Q: What does TASK give for tetragonal ordered BeS₀.₅Se₀.₅ (space group I-42d) ((100) biaxial strain, ε = -3%) (remark: doubtful)?
A: The m_e* is 0.34 mₑ.

Q: What does r2SCAN+rVV10 give for orthorhombic C₂Cl₄N₃P (space group Cmcm)?
A: The m_e* is 4.14 mₑ.